Calculated properties

1. Sc2B2Se [R-3m, #166], (01-15) face: r2SCAN WF 3.74 eV
2. Cu2Ga2Te3Se [C2, #5]: HSE06 calculated Eg 1.34 eV